Computed values

HSE06 on r2SCAN+rVV10 geometries run on polar orthorhombic (Pca21) Hf0.25Zr0.75O2 with Ba on 3.12% of the cation sites and compensating vacancies on 1.56% of the O sites, stress-free, one quasi-random Zr24Hf7BaO63 cell, uniform polarization reversal with oxygen crossing the cation planes, through Pbcm finished: calculated band gap (at the transition state) = 4.93 eV
RPBE on rescaled r2SCAN geometries run on AuAl2 in Fm-3m, no. 225, freestanding (111) thin film (t = 1.04 nm), atomic layers: 9, termination: Al on Au (both surfaces), as-cut outer layer spacing: 0.87 Å finished: density of states at the Fermi level = 0.514 states/(eV atom)
DFT (r2SCAN) run on α-Al2O3, Al_i defect, total magnetic moment 0 μB for q = +3 and 1 μB for q = +2 (remark: one charge is never the lowest (negative U); such energies were too low in their lab check) finished: vertical photoionization energy (electron release from charge +2) = 4.14 eV, vertical emission energy if radiative (hole capture at charge +2) = 3.01 eV
DFT (r2SCAN) run on non-defective Si-O bond near the SiO2-on-Si0.75Ge0.25(001) interface (Si0.75Ge0.25 strained to Si), 0.6 Å into the Si0.75Ge0.25 from interface 1, total charge 0, reaction: Si-O + NH3 → Si-NH2 + H-O (remark: one path at one site in one model; the bonds that change differ from those named; not checked against measurements) finished: forward barrier = 1.85 eV, reverse barrier = 0.24 eV, reaction energy (final less initial state) = 1.60 eV
DFT (r2SCAN) run on N-for-O substitution with extra H near the interface of a-SiO2 capping a-InGaZnO4 (model 2), 1.5 Å from interface 1 on the amorphous InGaZnO4 side (remark: one site in one model; the defect moves or rebonds away from this site; an unsure charge correction; the passivant doesn't stay bonded at the defect; a nearby site is lower; a lower state of another sort isn't counted; includes a wider rearrangement of the stack; its depth differs with its charge; not checked against measurements) finished: binding energy (positive if bound) relative to a free H atom (charge +4 before and after) = 2.96 eV
DFT (r2SCAN) run on zinc at the coincidence-lattice interface of iridium (111) with the nitrogen-terminated (111) face of TiN, one solute atom per 1.02 nm², with TiN strained 0.8% and 0.8% to fit a 16:13 surface-cell match at 13.9° rotation (remark: this method missed its lab check; an idealized interface, with no sites tried inside the TiN) finished: Rice-Wang change in the work of separation per solute atom (negative if embrittling) (solute on the Ir fracture surface) = -1.41 eV, change in the work of separation per area (solute on the Ir fracture surface) = -0.22 J/m²
RPBE run on Mo on the W site at the coincidence interface between tetragonal WSi2(110) and Ti-terminated TiN(111), one solute atom per 0.71 nm², with TiN strained 1.2% and 0.4% to fit a 4:9 surface-cell match at 0.2° rotation (remark: not checked against measurements; an idealized interface, with no sites tried inside the TiN) finished: segregation energy from a substitutional site in bulk WSi2 (negative if bound) (most stable site) = -0.06 eV
LAK on r2SCAN geometries run on amorphous In-Zn oxide (In:Zn = 2:1), Zn atom (bonded to 4 O at 1.94 to 2.10 Å), defect-free, quenched sample 3 (remark: such values missed their lab check; a learned potential made the glass) finished: quadrupole coupling C_Q of ⁶⁷Zn = 42.4 MHz
DFT (r2SCAN) run on interstitial C at the interfaces of SiO2 with both polar surfaces of 4H-SiC, a-SiO2/4H-SiC(000-1) C-face, interface 2, 4.5 Å into the a-SiO2, q = +2: 1 O + 1 Si neighbours, q = -2: 1 O + 2 Si neighbours (remark: one site in one model; includes a wider rearrangement of the stack; the same calculation in HSE06 missed its lab check) finished: transition level above valence band of 4H-SiC (+1/0) = 0.20 eV
LAK on r2SCAN geometries run on amorphous In-Zn oxide (In:Zn = 1:5), Zn atom (bonded to 4 O; 3.97 Å from the defect) at interstitial H (charge -1; as H on metal; nearest metals Zn at 1.7 Å, Zn at 1.7 Å, Zn at 1.9 Å, Zn at 3.1 Å and Zn at 3.2 Å) (remark: such values missed their lab check; a learned potential made the glass; usually not the lowest form at this charge) finished: quadrupole coupling C_Q of ⁶⁷Zn = 21.0 MHz
hybrid DFT (HSE06) run on BN in F-43m, Mg on B's site next to Mg on B's site, charge -1, spin 1/2, about C2v symmetry, nucleus: B with 4 N at 1.51 to 1.58 Å, 2.95 Å from the atom with the most spin, mean of 4 alike finished: quadrupole coupling eQVzz/h of ¹¹B = -0.50 MHz, field-gradient asymmetry η = 0.81, net spin on the atom (in its Voronoi cell) = -0.004 electrons, net s spin on the atom (in its PAW sphere) = -0.001 electrons, net p spin on the atom (in its PAW sphere) = -0.003 electrons
LAK on r2SCAN geometries run on Ge-substituted BAs (F-43m, As-site dopant fraction 3.12%, dopant concentration 1.1×10²¹ cm⁻³), neutral dopants on a regular lattice, r2SCAN cell of the dopant-free crystal, SOC off (remark: not checked against measurements) finished: shift of the valence band edge on doping (aligned at the host's cores) = 0.150 eV, spectral weight kept by the valence band edge = 97 %, share of the valence band edge on Ge = 4.2 %, shift of the conduction band edge on doping (aligned at the host's cores) = 0.078 eV, spectral weight kept by the conduction band edge = 99 %, share of the conduction band edge on Ge = 1.0 %
ωB97M-V//r2SCAN+rVV10 run on LaF3(0001), reaction La(SCH3)* + F* + CH3SH(g) → La(SCH3)2* + HF(g) at a top La atom (originally bonded to 9 F), lateral cell area of 1.33 nm² (remark: not checked against measurements) finished: reaction energy of the ligand's uptake = 0.66 eV
DFT (r2SCAN) run on ScAl in Pm-3m, no. 221, free-standing [100] nanowire (d = 0.47 nm), 3 atoms per unit cell, composition Al2Sc (remark: the relaxation wasn't fully converged; magnetic here, unlike the bulk, perhaps spuriously) finished: mean change in bond length on relaxing from the ideal cut = -5.3 %, largest distance between nuclei across the wire = 2.8 Å
PBEsol ΔSCF on r2SCAN+rVV10 geometries run on pristine C54 TiSi2(001), Sn atom (in Cl2Sn; bonded to 2 Cl, and to 2 Si and 2 Ti of the surface) of reacted SnCl4 (split into Cl2Sn (on Si and Ti) and 2 × Cl (on Ti)), coverage 0.64 × 10¹⁴ cm⁻² (remark: its lab check passed, but had no case like this; the thin slab distorts; the surface is metastable, as it has a lower form; its calibration, in a metal, may not carry over; other products may be lower) finished: core-level Sn 3d5/2 binding energy (from the Fermi level, calibrated to one measured line) = 485.25 eV
LAK on r2SCAN geometries run on amorphous InGaZnO4 of low density (5.24 g/cm³), O atom (bonded to 1 In, 2 Ga and 1 Zn; 2.88 Å from the defect) at an O vacancy holding one H (charge -1; as H on metal; the missing O was bonded to 2 In and 1 Zn; nearest metals In at 1.5 Å, In at 1.8 Å, Zn at 2.1 Å, Ga at 3.3 Å and Zn at 3.5 Å) (remark: such values missed their lab check; a learned potential made the glass; it may ionize in a larger cell; metals trap two of the electrons, and in HSE06 such forms are almost never as stable as charge +1) finished: quadrupole coupling C_Q of ¹⁷O = 3.71 MHz
RPBE run on diffusion of the pair of substitutional Mg and a vacancy on Al sites in bulk θ-CuAl2 (remark: not checked against measurements) finished: migration barrier = 0.95 eV
r2SCAN+rVV10 run on Ru(EtCp)2 adsorbed on bare GaAs(110), adsorbed as the whole molecule, 0.74 per square nanometre (remark: this method missed its lab check) finished: adsorption energy (negative if bound) = -0.87 eV
CCSD(T)//PBE0-D3(BJ) run on gas-phase reaction InMe2(O2CH) → InMe2 + O2CH (remark: not checked against measurements; a large T1 diagnostic; the program warned about an electronic state) finished: bond dissociation enthalpy at 298 K = 462.0 kJ/mol
HSE06//r2SCAN+rVV10 run on individual copper adatom on the surface of monolayer 1T-HfSe2 (remark: the same calculation in r2SCAN+rVV10 missed its lab check on barriers; the program warned about an electronic state; may depend on the cell and k-mesh) finished: hopping diffusion barrier in the easiest direction = 0.449 eV
RPBE//rev-vdW-DF2 run on Ni(CO)4/NiAl(110) adsorption system (Al/Ni-terminated, precovered with 22.4 Ni atoms nm⁻²), simulation cell of 0.94 nm² in the surface plane (remark: the same calculation in rev-vdW-DF2 missed its lab check on clean surfaces; the surface itself rearranges; an adsorbed state may be short-lived; it may split as it lands) finished: change in adsorption energy from the clean surface (positive if weaker) = -1.11 eV
HSE06 on r2SCAN geometries run on a-InGaO (In:Ga = 3:1), O atom (bonded to 2 In and 2 Ga; 2.93 Å from the defect) at an O vacancy with one H 2.6 Å away (charge -1; as H on metal; the missing O was bonded to 3 In; the metals nearest to the vacant site are In at 1.6 Å, In at 2.2 Å, In at 2.5 Å, In at 2.8 Å and Ga at 3.0 Å) (remark: such values missed their lab check; a learned potential made the glass; it may ionize in a larger cell; metals trap two of the electrons, and in HSE06 such forms are almost never as stable as charge +1) finished: quadrupole coupling C_Q of ¹⁷O = 3.35 MHz
LAK ΔSCF on r2SCAN geometries run on amorphous In-Ga-Zn oxide (In:Ga:Zn = 5:1:6), O atom (of a hydroxyl; neighbours Zn at 2.05 Å (which has 4 O), In at 2.18 Å (6 O), In at 2.22 Å (5 O); H at 1.020 Å; 1.02 Å from the defect) at interstitial H (charge +1; as a hydroxyl; nearest metals Zn at 2.2 Å, In at 2.5 Å, Zn at 2.5 Å, In at 2.5 Å and In at 2.6 Å) (remark: a learned potential made the glass; without the cell's charged background, about 0.2 eV higher per unit of positive charge) finished: core-level O 1s binding-energy shift (relative to its element's mean in the defect-free film) = 0.99 eV
LAK on r2SCAN geometries run on InP (F-43m) with Hg on 3.12% of the In sites (6.1×10²⁰ cm⁻³), periodic array of neutral dopants, at the undoped r2SCAN+rVV10 lattice, no spin-orbit coupling (remark: not checked against measurements) finished: Fermi level below the valence band edge (undoped host with as many holes in jellium) = 0.165 eV